Simulation summary

Crystal & Space group & Case & Theory & Remark & Result \\
\hline
ordered K$_{0.5}$Na$_{0.5}$CuBr$_{2}$ & #23 & - & DFT (PBEsol) & - & lowest q = 0 optical phonon frequency ν$_{opt}$ (minus sign if imaginary) 38.74 cm-1; average electronic part of the relative permittivity 3.689; long-wavelength refractive index n$_{∞}$ averaged over polarisation directions 1.921 \\
PdNi$_{3}$Si$_{4}$ & #38 & +2% biaxial strain in the (100) plane & r²SCAN+rVV10 & - & mean atomic volume 12.1 Å^3/atom \\
LaAl$_{3}$ & #221 & - & DFT (LDA) & doubtful: it includes the strain energy of another functional's geometry & energy relative to the P63/mmc phase 143.4 meV/atom \\
CaV2PdO8 & P-3 & on the lattice of BaV2PdO8 & HISS & - & calculated bandgap 4.11 eV \\